Relaxed structures from a DFT study of the reaction O-H* + TiCl4 → O-TiCl3* + HCl (first ligand exchange) on 4H-SiC(0001), with one OH on each top Si atom

They can include metastable forms, forms that only their symmetry keeps from distorting, and reference structures, such as a clean host or a free molecule. Many lattices were held, and may come from another functional. Learned potentials proposed many of the starting structures, and made any amorphous part.

A slab (48 C, 4 Cl, 24 H, 12 O, 48 Si and 1 Ti atoms), relaxed in r2SCAN+rVV10 with the first 36 atoms held:
137
Lattice="10.6518 0 0 -5.3259 9.2248 0 0 0 30" pbc="T T F"
H 0 0 6
H 5.326 0 6
H 2.663 1.538 6
H 7.989 1.538 6
H 0 3.075 6
H 5.326 3.075 6
H -2.663 4.613 6
H 2.663 4.613 6
H 0 6.15 6
H 5.326 6.15 6
H -2.663 7.688 6
H 2.663 7.688 6
C 0 0 7.098
C 5.326 0 7.098
C 2.663 1.537 7.098
C 7.989 1.537 7.098
C 0 3.075 7.098
C 5.326 3.075 7.098
C -2.663 4.612 7.098
C 2.663 4.612 7.098
C 0 6.15 7.098
C 5.326 6.15 7.098
C -2.663 7.687 7.098
C 2.663 7.687 7.098
Si 3.551 0 7.729
Si 8.877 0 7.729
Si 0.888 1.537 7.729
Si 6.214 1.537 7.729
Si -1.775 3.075 7.729
Si 3.551 3.075 7.729
Si 0.888 4.612 7.729
Si 6.213 4.612 7.729
Si -1.775 6.15 7.729
Si 3.551 6.15 7.729
Si -4.438 7.687 7.729
Si 0.888 7.687 7.729
C 3.551 0.002 9.616
C 8.877 0.001 9.616
C 0.888 1.537 9.616
C 6.214 1.536 9.616
C -1.775 3.077 9.616
C 3.551 3.076 9.616
C 0.888 4.612 9.616
C 6.214 4.612 9.616
C -1.775 6.151 9.616
C 3.551 6.151 9.616
C -4.438 7.686 9.616
C 0.888 7.686 9.616
Si 2.663 1.54 10.246
Si 7.989 1.539 10.246
Si 0 3.074 10.247
Si 5.326 3.073 10.246
Si -2.663 4.614 10.247
Si 2.663 4.614 10.246
Si 0 6.148 10.247
Si 5.327 6.149 10.246
Si -2.662 7.689 10.246
Si 2.663 7.689 10.246
Si -5.325 9.223 10.246
Si 0 9.223 10.247
C 2.664 1.543 12.13
C 7.99 1.542 12.13
C 0.001 3.071 12.13
C 5.327 3.071 12.129
C -2.662 4.617 12.131
C 2.664 4.618 12.129
C 0.001 6.145 12.131
C 5.327 6.146 12.13
C -2.662 7.693 12.13
C 2.664 7.692 12.13
C -5.325 9.221 12.129
C 0.001 9.22 12.13
Si 1.776 0.007 12.765
Si 7.102 0.007 12.765
Si 4.439 1.531 12.765
Si 9.766 1.531 12.764
Si 1.777 3.083 12.765
Si 7.102 3.082 12.765
Si -0.887 4.606 12.767
Si 4.439 4.606 12.764
Si -3.549 6.157 12.765
Si 1.776 6.157 12.766
Si -0.886 7.682 12.766
Si 4.439 7.682 12.765
C 1.783 0.019 14.658
C 7.108 0.019 14.658
C 4.445 1.52 14.657
C 9.772 1.52 14.655
C 1.784 3.094 14.656
C 7.107 3.092 14.657
C -0.882 4.595 14.662
C 4.445 4.596 14.656
C -3.544 6.168 14.657
C 1.782 6.168 14.658
C -0.88 7.671 14.658
C 4.445 7.671 14.657
Si 2.677 1.559 15.267
Si 8.004 1.559 15.265
Si 0.015 3.053 15.265
Si 5.338 3.056 15.267
Si -2.652 4.632 15.268
Si 2.677 4.634 15.267
Si 0.013 6.131 15.268
Si 5.338 6.131 15.263
Si -2.648 7.709 15.266
Si 2.677 7.709 15.267
Si -5.312 9.205 15.267
Si 0.015 9.206 15.268
O 2.78 1.634 16.917
O 8.121 1.636 16.913
O 0.123 2.972 16.913
O 5.436 2.987 16.915
O -2.575 4.713 16.922
O 2.778 4.709 16.916
O 0.123 6.06 16.917
O 5.441 6.057 16.913
O -2.543 7.784 16.916
O 2.78 7.786 16.917
O -5.209 9.128 16.917
O 0.119 9.132 16.918
H 1.98 2.005 17.325
H 7.331 2.007 17.34
H -0.671 2.595 17.327
H 4.64 2.612 17.327
H 1.982 5.086 17.325
H 7.281 5.13 17.299
H -0.671 5.696 17.343
H 4.65 5.674 17.327
H -3.342 8.153 17.328
H 1.981 8.157 17.327
H -0.681 8.766 17.33
H 4.642 8.757 17.325
Cl -0.529 4.32 19.859
Cl -3.57 6.182 19.859
Cl 6.98 2.618 19.957
Ti 8.074 4.39 20.584
Cl -2.545 4.443 22.754

A slab (48 C, 24 H, 12 O and 48 Si atoms), relaxed in r2SCAN+rVV10 with the first 36 atoms held:
132
Lattice="10.6518 0 0 -5.3259 9.2248 0 0 0 30" pbc="T T F"
H 0 0 6
H 5.326 0 6
H 2.663 1.538 6
H 7.989 1.538 6
H 0 3.075 6
H 5.326 3.075 6
H -2.663 4.613 6
H 2.663 4.613 6
H 0 6.15 6
H 5.326 6.15 6
H -2.663 7.688 6
H 2.663 7.688 6
C 0 0 7.098
C 5.326 0 7.098
C 2.663 1.537 7.098
C 7.989 1.537 7.098
C 0 3.075 7.098
C 5.326 3.075 7.098
C -2.663 4.612 7.098
C 2.663 4.612 7.098
C 0 6.15 7.098
C 5.326 6.15 7.098
C -2.663 7.687 7.098
C 2.663 7.687 7.098
Si 3.551 0 7.729
Si 8.876 0 7.729
Si 0.888 1.537 7.729
Si 6.214 1.537 7.729
Si -1.775 3.075 7.729
Si 3.551 3.075 7.729
Si 0.888 4.612 7.729
Si 6.214 4.612 7.729
Si -1.775 6.15 7.729
Si 3.551 6.15 7.729
Si -4.438 7.687 7.729
Si 0.888 7.687 7.729
C 3.549 0.001 9.612
C 0.886 1.538 9.616
C 6.216 1.539 9.619
C -1.774 3.075 9.618
C 3.553 3.077 9.616
C 0.889 4.61 9.621
C 6.215 4.615 9.617
C -1.772 6.148 9.615
C 3.55 6.149 9.617
C -4.439 7.688 9.616
C 0.887 7.687 9.617
C 3.549 9.224 9.617
Si 5.323 0.001 10.241
Si 10.649 0.001 10.247
Si 2.663 1.54 10.241
Si 7.993 1.537 10.247
Si 5.327 3.078 10.247
Si -2.661 4.613 10.246
Si 0.003 6.148 10.248
Si 5.325 6.152 10.249
Si -2.662 7.685 10.24
Si 2.663 7.684 10.247
Si -0.001 3.072 10.252
Si 2.665 4.613 10.252
C -0.002 0.001 12.128
C 5.319 0.003 12.122
C 2.663 1.542 12.116
C 7.996 1.536 12.138
C -0.003 3.072 12.141
C 5.329 3.08 12.134
C -2.661 4.612 12.131
C 2.666 4.612 12.139
C 0.006 6.148 12.134
C 5.323 6.154 12.133
C -2.662 7.682 12.115
C 2.662 7.684 12.131
Si -3.548 9.224 12.746
Si 1.767 9.22 12.741
Si -0.875 1.528 12.789
Si 4.431 1.544 12.758
Si 1.775 3.072 12.768
Si 7.105 3.077 12.757
Si -0.885 4.615 12.77
Si 4.441 4.619 12.777
Si 1.78 6.147 12.779
Si -3.552 6.152 12.762
Si -0.891 7.686 12.755
Si 4.439 7.694 12.778
C 4.433 1.554 14.649
C -3.552 6.152 14.647
C -0.883 7.69 14.641
C -3.535 9.222 14.599
C 1.761 9.223 14.626
C -0.872 1.526 14.72
C 1.773 3.068 14.654
C 7.114 3.076 14.666
C -0.882 4.625 14.662
C 4.45 4.619 14.678
C 1.789 6.144 14.688
C 4.433 7.699 14.663
Si 5.31 0.011 15.248
Si 7.991 1.523 15.161
Si -2.658 7.701 15.244
Si 2.655 1.517 15.252
Si 0.012 3.093 15.287
Si 5.333 3.081 15.261
Si -2.65 4.636 15.263
Si 2.677 4.589 15.292
Si 0.009 6.17 15.275
Si 5.325 6.171 15.288
Si 2.671 7.699 15.259
Si -5.263 9.189 15.377
O 5.373 0.068 16.9
O 2.689 1.446 16.902
O 5.507 3.058 16.914
O 0.117 3.194 16.933
O 2.764 4.496 16.933
O -2.54 4.611 16.913
O 5.352 6.188 16.932
O 0.097 6.258 16.925
O -2.591 7.728 16.892
O 2.629 7.901 16.92
O -5.037 9.047 16.943
O 7.842 1.393 16.957
H 7.869 0.409 17.201
H 1.852 1.059 17.244
H -3.428 8.136 17.225
H 4.51 0.292 17.287
H 6.976 1.772 17.26
H 1.972 4.093 17.328
H -0.707 6.608 17.34
H 5.289 7.11 17.266
H 1.884 7.432 17.335
H 4.714 3.327 17.405
H -0.63 3.639 17.358
H 7.325 4.94 17.373

A slab (48 C, 3 Cl, 23 H, 12 O, 48 Si and 1 Ti atoms), relaxed in r2SCAN+rVV10 with the first 36 atoms held:
135
Lattice="10.6518 0 0 -5.3259 9.2248 0 0 0 30" pbc="T T F"
H 0 0 6
H 5.326 0 6
H 2.663 1.538 6
H 7.989 1.538 6
H 0 3.075 6
H 5.326 3.075 6
H -2.663 4.613 6
H 2.663 4.613 6
H 0 6.15 6
H 5.326 6.15 6
H -2.663 7.688 6
H 2.663 7.688 6
C 0 0 7.098
C 5.326 0 7.098
C 2.663 1.537 7.098
C 7.989 1.537 7.098
C 0 3.075 7.098
C 5.326 3.075 7.098
C -2.663 4.612 7.098
C 2.663 4.612 7.098
C 0 6.15 7.098
C 5.326 6.15 7.098
C -2.663 7.687 7.098
C 2.663 7.687 7.098
Si 3.551 0 7.729
Si 8.877 0 7.729
Si 0.888 1.537 7.729
Si 6.214 1.537 7.729
Si -1.775 3.075 7.729
Si 3.551 3.075 7.729
Si 0.888 4.612 7.729
Si 6.213 4.612 7.729
Si -1.775 6.15 7.729
Si 3.551 6.15 7.729
Si -4.438 7.687 7.729
Si 0.888 7.687 7.729
C 3.551 0.001 9.617
C 8.877 0 9.616
C 0.888 1.537 9.616
C 6.213 1.537 9.616
C -1.776 3.075 9.618
C 3.551 3.076 9.615
C 0.888 4.612 9.617
C 6.214 4.613 9.616
C -1.775 6.151 9.615
C 3.55 6.151 9.618
C -4.438 7.687 9.616
C 0.887 7.687 9.617
Si 0 -0.001 10.246
Si 5.326 -0.001 10.248
Si 2.663 1.539 10.245
Si 7.988 1.536 10.248
Si 0 3.075 10.248
Si 5.327 3.075 10.245
Si -2.662 4.615 10.247
Si 2.663 4.612 10.247
Si 0 6.149 10.247
Si 5.327 6.149 10.247
Si -2.662 7.688 10.245
Si 2.661 7.691 10.248
C 2.663 1.541 12.128
C 7.986 1.536 12.132
C 0.002 3.073 12.132
C 5.328 3.075 12.127
C -2.661 4.618 12.13
C 2.664 4.613 12.13
C 0.002 6.147 12.131
C 5.327 6.149 12.13
C -2.662 7.69 12.128
C 2.659 7.693 12.132
C -0.002 9.224 12.134
C 5.325 9.222 12.128
Si 1.775 0.004 12.757
Si 7.094 0.003 12.78
Si 4.439 1.54 12.761
Si 9.761 1.534 12.763
Si 1.777 3.077 12.769
Si 7.105 3.08 12.762
Si -0.886 4.607 12.768
Si 4.44 4.611 12.765
Si -3.55 6.155 12.766
Si 1.779 6.152 12.763
Si -0.887 7.682 12.764
Si 4.434 7.684 12.763
C 1.779 0.008 14.649
C 9.764 1.527 14.648
C 7.114 3.089 14.643
C 1.786 6.154 14.648
C 4.434 7.677 14.65
C 7.088 0.009 14.689
C 4.441 1.543 14.651
C 1.785 3.079 14.67
C -0.878 4.597 14.661
C 4.447 4.608 14.656
C -3.545 6.165 14.665
C -0.884 7.671 14.658
Si -2.65 7.702 15.249
Si 2.677 1.54 15.251
Si 7.998 1.556 15.277
Si 0.011 3.053 15.277
Si 5.351 3.076 15.259
Si -2.645 4.624 15.273
Si 2.683 4.623 15.272
Si 0.022 6.129 15.26
Si 5.335 6.145 15.269
Si 2.668 7.692 15.276
Si -0.023 9.223 15.282
Si 5.323 9.211 15.253
O 2.783 1.483 16.932
O 8.125 1.625 16.919
O 0.157 2.977 16.917
O 5.574 3.071 16.884
O 2.816 4.642 16.915
O -2.517 4.692 16.913
O 0.226 6.086 16.891
O 5.482 6.122 16.914
O 2.814 7.704 16.92
O -2.565 7.798 16.935
O -5.221 9.166 16.886
O -0.202 9.217 16.909
H 1.957 1.743 17.385
H 7.335 1.975 17.362
H -0.645 2.678 17.375
H 1.99 4.853 17.376
H 7.297 4.855 17.373
H 4.659 5.937 17.391
H 1.993 7.688 17.432
H -3.441 7.771 17.371
H 4.63 8.909 17.366
H 4.853 2.896 17.507
H -0.554 5.959 17.45
Ti -1.413 9.206 18.302
Cl -3.425 9.181 19.395
Cl 4.715 1.717 19.47
Cl -0.513 7.561 19.495

A slab (48 C, 3 Cl, 23 H, 12 O, 48 Si and 1 Ti atoms), relaxed in r2SCAN+rVV10 with the first 36 atoms held:
135
Lattice="10.6518 0 0 -5.3259 9.2248 0 0 0 30" pbc="T T F"
H 0 0 6
H 5.326 0 6
H 2.663 1.538 6
H 7.989 1.538 6
H 0 3.075 6
H 5.326 3.075 6
H -2.663 4.613 6
H 2.663 4.613 6
H 0 6.15 6
H 5.326 6.15 6
H -2.663 7.688 6
H 2.663 7.688 6
C 0 0 7.098
C 5.326 0 7.098
C 2.663 1.537 7.098
C 7.989 1.537 7.098
C 0 3.075 7.098
C 5.326 3.075 7.098
C -2.663 4.612 7.098
C 2.663 4.612 7.098
C 0 6.15 7.098
C 5.326 6.15 7.098
C -2.663 7.687 7.098
C 2.663 7.687 7.098
Si 3.551 0 7.729
Si 8.877 0 7.729
Si 0.888 1.537 7.729
Si 6.214 1.537 7.729
Si -1.775 3.075 7.729
Si 3.551 3.075 7.729
Si 0.888 4.612 7.729
Si 6.213 4.612 7.729
Si -1.775 6.15 7.729
Si 3.551 6.15 7.729
Si -4.438 7.687 7.729
Si 0.888 7.687 7.729
C 3.552 0.001 9.616
C 8.877 0.001 9.617
C 0.888 1.538 9.617
C 6.215 1.538 9.617
C -1.775 3.076 9.617
C 3.55 3.074 9.617
C 0.887 4.611 9.616
C 6.214 4.611 9.615
C -1.776 6.15 9.617
C 3.551 6.151 9.616
C -4.438 7.688 9.615
C 0.886 7.687 9.615
Si 0.001 0.002 10.246
Si 5.327 0.001 10.247
Si 2.663 1.536 10.249
Si 7.991 1.539 10.25
Si -0.001 3.074 10.25
Si 5.325 3.074 10.247
Si -2.663 4.613 10.248
Si 2.662 4.613 10.245
Si 0 6.148 10.246
Si 5.329 6.149 10.241
Si -2.663 7.689 10.246
Si 2.66 7.688 10.243
C 0.001 0 12.13
C 5.328 0.002 12.13
C 2.663 1.534 12.134
C 7.992 1.542 12.136
C 0 3.072 12.134
C 5.323 3.074 12.13
C -2.663 4.613 12.132
C 2.662 4.615 12.127
C -0.001 6.146 12.129
C 5.33 6.148 12.123
C -2.662 7.691 12.13
C 2.658 7.69 12.126
Si 4.436 7.684 12.739
Si 1.774 0 12.774
Si 7.102 0.008 12.766
Si -0.884 1.536 12.778
Si 4.438 1.536 12.774
Si 1.777 3.075 12.764
Si 7.096 3.079 12.769
Si -0.889 4.608 12.773
Si 4.436 4.613 12.758
Si 1.773 6.15 12.763
Si -3.545 6.153 12.764
Si -0.884 7.687 12.759
C 1.781 3.077 14.643
C 4.436 4.617 14.647
C -0.879 7.685 14.636
C 4.432 7.676 14.62
C 7.111 0.014 14.665
C -0.879 1.528 14.682
C 4.441 1.53 14.671
C 7.089 3.082 14.653
C -0.891 4.605 14.664
C -3.546 6.16 14.664
C 1.775 6.157 14.663
C -3.555 9.224 14.679
Si 5.323 6.153 15.212
Si 2.669 7.697 15.219
Si 2.668 1.545 15.277
Si 7.989 1.566 15.288
Si 0.013 3.069 15.283
Si 5.319 3.078 15.283
Si 2.658 4.608 15.274
Si 7.98 4.611 15.282
Si -0.001 6.147 15.269
Si -2.636 7.692 15.27
Si 0.013 9.215 15.277
Si 5.317 9.196 15.268
O 2.782 1.55 16.923
O 7.929 1.791 16.901
O 0.061 2.984 16.929
O 5.311 3.193 16.923
O 2.549 4.468 16.897
O 7.897 4.664 16.921
O 0.091 6.136 16.915
O 5.246 6.253 16.901
O -2.38 7.681 16.895
O 2.798 7.737 16.906
O 5.229 8.976 16.899
O 0.129 9.149 16.916
H 0.492 3.752 17.337
H 7.917 3.779 17.327
H 1.986 1.846 17.389
H 4.559 2.758 17.354
H 5.45 5.414 17.358
H -0.756 6.322 17.35
H 1.94 7.759 17.371
H -0.705 8.931 17.358
H 2.847 5.143 17.536
H 8.379 1.232 17.555
H -3.099 7.701 17.551
Ti 4.585 7.897 18.235
Cl 3.53 6.126 19.311
Cl 8.87 0.24 19.439
Cl -4.178 7.729 19.429

A slab (48 C, 3 Cl, 23 H, 12 O, 48 Si and 1 Ti atoms), relaxed in r2SCAN+rVV10 with the first 36 atoms held:
135
Lattice="10.6518 0 0 -5.3259 9.2248 0 0 0 30" pbc="T T F"
H 0 0 6
H 5.326 0 6
H 2.663 1.538 6
H 7.989 1.538 6
H 0 3.075 6
H 5.326 3.075 6
H -2.663 4.613 6
H 2.663 4.613 6
H 0 6.15 6
H 5.326 6.15 6
H -2.663 7.688 6
H 2.663 7.688 6
C 0 0 7.098
C 5.326 0 7.098
C 2.663 1.537 7.098
C 7.989 1.537 7.098
C 0 3.075 7.098
C 5.326 3.075 7.098
C -2.663 4.612 7.098
C 2.663 4.612 7.098
C 0 6.15 7.098
C 5.326 6.15 7.098
C -2.663 7.687 7.098
C 2.663 7.687 7.098
Si 3.551 0 7.729
Si 8.877 0 7.729
Si 0.888 1.537 7.729
Si 6.214 1.537 7.729
Si -1.775 3.075 7.729
Si 3.551 3.075 7.729
Si 0.888 4.612 7.729
Si 6.213 4.612 7.729
Si -1.775 6.15 7.729
Si 3.551 6.15 7.729
Si -4.438 7.687 7.729
Si 0.888 7.687 7.729
C 3.55 0 9.617
C 8.878 0.001 9.616
C 0.887 1.539 9.616
C 6.214 1.537 9.616
C -1.776 3.077 9.618
C 3.55 3.074 9.617
C 0.887 4.612 9.617
C 6.215 4.611 9.616
C 3.551 6.15 9.616
C -1.776 6.151 9.618
C -4.437 7.687 9.616
C 0.886 7.687 9.615
Si 0.002 0.002 10.245
Si 5.325 0 10.245
Si 2.662 1.537 10.249
Si 7.99 1.539 10.246
Si -0.002 3.076 10.249
Si 5.326 3.073 10.245
Si 2.663 4.612 10.246
Si 0 6.148 10.248
Si 5.329 6.148 10.243
Si 2.661 7.688 10.24
Si -2.663 4.615 10.251
Si -2.664 7.688 10.251
C 0.003 0 12.127
C 5.325 0 12.127
C 2.661 1.537 12.134
C 7.989 1.54 12.13
C -0.003 3.074 12.134
C 5.325 3.073 12.127
C -2.663 4.618 12.138
C 2.663 4.612 12.13
C 0.001 6.146 12.132
C 5.329 6.147 12.125
C -2.663 7.688 12.137
C 2.659 7.689 12.121
Si 4.437 7.686 12.74
Si 1.775 0 12.778
Si 7.099 0.004 12.757
Si -0.886 1.533 12.769
Si 4.437 1.535 12.767
Si 1.772 3.075 12.766
Si 7.1 3.079 12.764
Si -0.888 4.611 12.778
Si 4.44 4.611 12.758
Si -3.551 6.154 12.779
Si 1.777 6.152 12.761
Si -0.884 7.685 12.764
C 7.105 0.003 14.65
C 7.1 3.079 14.649
C 4.443 4.606 14.65
C -0.875 7.68 14.647
C 4.435 7.679 14.614
C 1.777 0.001 14.679
C 4.441 1.53 14.66
C 9.767 1.524 14.662
C 1.774 3.077 14.653
C -0.883 4.606 14.679
C -3.555 6.157 14.688
C 1.785 6.156 14.659
Si 5.309 6.153 15.245
Si 2.68 7.699 15.232
Si 2.672 1.545 15.28
Si 7.993 1.542 15.26
Si 0.01 3.053 15.283
Si 5.335 3.067 15.262
Si -2.659 4.605 15.29
Si 2.67 4.608 15.254
Si 0.017 6.146 15.271
Si -2.635 7.692 15.287
Si 0.012 9.216 15.267
Si 5.32 9.195 15.271
O 2.8 1.592 16.923
O 8.099 1.585 16.891
O 0.156 2.945 16.924
O 5.434 3.115 16.912
O -2.556 4.594 16.929
O 2.825 4.6 16.889
O 0.21 6.141 16.914
O 5.204 6.225 16.927
O -2.363 7.702 16.903
O 2.815 7.737 16.913
O 5.266 8.985 16.894
O 0.152 9.214 16.909
H 4.688 5.493 17.318
H 7.326 1.317 17.406
H 1.996 1.889 17.378
H -0.647 2.67 17.395
H 4.628 2.825 17.368
H 7.349 4.211 17.408
H 2.053 4.82 17.428
H -0.611 6.123 17.427
H 2.011 7.471 17.394
H -0.673 9.001 17.373
H -3.073 7.719 17.574
Ti 4.584 7.985 18.282
Cl 3.488 6.291 19.396
Cl -4.134 7.722 19.408
Cl 9.039 0.377 19.513

A slab (48 C, 3 Cl, 23 H, 12 O, 48 Si and 1 Ti atoms), relaxed in r2SCAN+rVV10 with the first 36 atoms held:
135
Lattice="10.6518 0 0 -5.3259 9.2248 0 0 0 30" pbc="T T F"
H 0 0 6
H 5.326 0 6
H 2.663 1.538 6
H 7.989 1.538 6
H 0 3.075 6
H 5.326 3.075 6
H -2.663 4.613 6
H 2.663 4.613 6
H 0 6.15 6
H 5.326 6.15 6
H -2.663 7.688 6
H 2.663 7.688 6
C 0 0 7.098
C 5.326 0 7.098
C 2.663 1.537 7.098
C 7.989 1.537 7.098
C 0 3.075 7.098
C 5.326 3.075 7.098
C -2.663 4.612 7.098
C 2.663 4.612 7.098
C 0 6.15 7.098
C 5.326 6.15 7.098
C -2.663 7.687 7.098
C 2.663 7.687 7.098
Si 3.551 0 7.729
Si 8.876 0 7.729
Si 0.888 1.537 7.729
Si 6.214 1.537 7.729
Si -1.775 3.075 7.729
Si 3.551 3.075 7.729
Si 0.888 4.612 7.729
Si 6.214 4.612 7.729
Si -1.775 6.15 7.729
Si 3.551 6.15 7.729
Si -4.438 7.687 7.729
Si 0.888 7.687 7.729
C 3.55 0 9.616
C 8.877 0 9.617
C 0.887 1.538 9.617
C 6.214 1.537 9.616
C -1.775 3.075 9.616
C 3.551 3.074 9.618
C 0.888 4.613 9.616
C 6.214 4.612 9.616
C -1.776 6.151 9.618
C 3.552 6.15 9.616
C -4.439 7.688 9.617
C 0.888 7.687 9.616
Si 0.001 0 10.249
Si 5.326 0 10.245
Si 2.662 1.536 10.248
Si 7.989 1.538 10.245
Si 0 3.076 10.246
Si 5.327 3.075 10.247
Si -2.662 4.612 10.247
Si 2.664 4.614 10.247
Si 0.001 6.15 10.247
Si 5.327 6.149 10.246
Si -2.664 7.69 10.248
Si 2.664 7.687 10.245
C -0.001 0 12.135
C 5.325 0 12.127
C 2.66 1.535 12.132
C 7.989 1.538 12.128
C 0.003 3.078 12.129
C 5.327 3.074 12.13
C -2.661 4.61 12.13
C 2.666 4.616 12.13
C 5.328 6.148 12.129
C 0.002 6.151 12.131
C -2.666 7.691 12.132
C 2.664 7.687 12.128
Si 1.77 0.001 12.782
Si 7.1 0 12.757
Si -0.886 1.542 12.762
Si 4.435 1.538 12.763
Si 1.78 3.077 12.763
Si 7.103 3.073 12.767
Si -0.886 4.614 12.767
Si 4.44 4.611 12.768
Si -3.546 6.149 12.763
Si 1.777 6.152 12.767
Si -0.891 7.688 12.763
Si 4.439 7.684 12.763
C 7.105 0.001 14.649
C 4.436 1.536 14.649
C 1.788 3.083 14.646
C -3.538 6.145 14.646
C -0.89 7.688 14.649
C 1.764 0.002 14.692
C -0.884 1.549 14.653
C 7.109 3.069 14.666
C -0.878 4.618 14.66
C 4.449 4.607 14.66
C 1.784 6.157 14.666
C 4.442 7.677 14.655
Si 8.003 1.532 15.249
Si 2.677 7.694 15.25
Si 5.324 -0.001 15.252
Si 10.629 0.001 15.282
Si 2.672 1.548 15.278
Si 0.025 3.086 15.259
Si 5.337 3.065 15.272
Si -2.644 4.611 15.273
Si 2.682 4.616 15.274
Si 5.351 6.139 15.259
Si 0.011 6.16 15.271
Si -2.655 7.68 15.277
O 10.444 0.004 16.908
O 8.1 1.458 16.933
O 2.812 1.584 16.921
O 5.492 3.034 16.914
O 0.246 3.093 16.886
O -2.513 4.581 16.914
O 2.815 4.651 16.914
O 5.57 6.129 16.887
O 0.167 6.187 16.913
O -2.515 7.646 16.921
O 2.774 7.771 16.933
O 0.116 9.223 16.883
H 7.246 1.613 17.38
H 1.999 1.816 17.398
H 4.663 2.903 17.398
H 7.295 4.592 17.388
H 1.97 4.66 17.388
H -0.663 6.302 17.399
H -3.328 7.425 17.4
H 1.917 7.627 17.38
H -0.706 9.22 17.392
H -0.513 3.063 17.486
H 4.806 6.143 17.482
Ti 9.236 0.003 18.3
Cl 1.894 9.223 19.39
Cl -0.576 1.701 19.483
Cl 4.769 7.541 19.484

A slab (48 C, 3 Cl, 23 H, 12 O, 48 Si and 1 Ti atoms), relaxed in r2SCAN+rVV10 with the first 36 atoms held:
135
Lattice="10.6518 0 0 -5.3259 9.2248 0 0 0 30" pbc="T T F"
H 0 0 6
H 5.326 0 6
H 2.663 1.538 6
H 7.989 1.538 6
H 0 3.075 6
H 5.326 3.075 6
H -2.663 4.613 6
H 2.663 4.613 6
H 0 6.15 6
H 5.326 6.15 6
H -2.663 7.688 6
H 2.663 7.688 6
C 0 0 7.098
C 5.326 0 7.098
C 2.663 1.537 7.098
C 7.989 1.537 7.098
C 0 3.075 7.098
C 5.326 3.075 7.098
C -2.663 4.612 7.098
C 2.663 4.612 7.098
C 0 6.15 7.098
C 5.326 6.15 7.098
C -2.663 7.687 7.098
C 2.663 7.687 7.098
Si 3.551 0 7.729
Si 8.876 0 7.729
Si 0.888 1.537 7.729
Si 6.214 1.537 7.729
Si -1.775 3.075 7.729
Si 3.551 3.075 7.729
Si 0.888 4.612 7.729
Si 6.214 4.612 7.729
Si -1.775 6.15 7.729
Si 3.551 6.15 7.729
Si -4.438 7.687 7.729
Si 0.888 7.687 7.729
C 3.55 0 9.618
C 8.878 0.001 9.616
C 0.888 1.538 9.616
C 6.215 1.536 9.616
C -1.775 3.078 9.618
C 3.551 3.075 9.617
C 0.888 4.611 9.617
C 6.215 4.61 9.616
C -1.775 6.151 9.618
C 3.552 6.15 9.616
C -4.437 7.686 9.616
C 0.886 7.686 9.615
Si 0.003 0.001 10.244
Si 5.325 -0.001 10.245
Si 2.663 1.538 10.249
Si 7.99 1.54 10.245
Si 0 3.075 10.249
Si 5.326 3.073 10.246
Si 2.663 4.613 10.247
Si 0.001 6.147 10.247
Si 5.329 6.147 10.244
Si 2.661 7.688 10.241
Si -2.662 4.616 10.25
Si -2.663 7.688 10.25
C 2.663 1.539 12.134
C 7.991 1.543 12.129
C -0.001 3.072 12.133
C 5.326 3.071 12.128
C -2.663 4.62 12.137
C 2.664 4.614 12.132
C 0.002 6.144 12.131
C 5.329 6.146 12.126
C -2.663 7.689 12.137
C 2.66 7.691 12.12
C -5.322 9.223 12.125
C -0.001 9.223 12.127
Si 4.437 7.686 12.74
Si 1.776 0.003 12.775
Si 7.1 0.007 12.755
Si -0.885 1.531 12.767
Si 4.438 1.532 12.769
Si 1.774 3.077 12.768
Si 7.101 3.083 12.763
Si -0.887 4.607 12.775
Si 4.441 4.608 12.76
Si -3.552 6.157 12.778
Si 1.777 6.155 12.763
Si -0.883 7.682 12.764
C 7.107 0.015 14.645
C 7.103 3.091 14.649
C -0.874 7.672 14.645
C 4.436 7.678 14.614
C 1.78 0.008 14.673
C 4.445 1.523 14.665
C 9.771 1.517 14.66
C 1.777 3.084 14.656
C -0.883 4.598 14.671
C 4.445 4.6 14.653
C -3.558 6.166 14.69
C 1.786 6.165 14.661
Si 5.306 6.153 15.243
Si 2.681 7.713 15.231
Si 2.674 1.551 15.282
Si 7.998 1.557 15.256
Si 0.011 3.049 15.282
Si 5.339 3.061 15.263
Si -2.654 4.62 15.284
Si 2.67 4.619 15.258
Si 0.016 6.135 15.273
Si -2.634 7.704 15.284
Si 0.018 9.205 15.265
Si 5.326 9.193 15.272
O 2.797 1.616 16.924
O 8.109 1.626 16.888
O 0.141 2.937 16.923
O 5.455 3.064 16.914
O 2.832 4.635 16.894
O -2.512 4.652 16.926
O 0.179 6.08 16.913
O 5.188 6.209 16.928
O -2.37 7.74 16.9
O 2.814 7.799 16.908
O 5.297 8.983 16.894
O 0.166 9.138 16.909
H 4.573 5.527 17.28
H -0.637 8.81 17.347
H 7.294 1.826 17.369
H 2.001 1.947 17.369
H -0.66 2.617 17.371
H 4.648 2.766 17.365
H 7.327 4.673 17.446
H 2.099 4.988 17.42
H -0.631 5.851 17.395
H 1.969 7.986 17.358
H -3.076 7.827 17.569
Ti 4.595 7.995 18.288
Cl 3.504 6.309 19.403
Cl -4.119 7.723 19.408
Cl 9.053 0.394 19.502
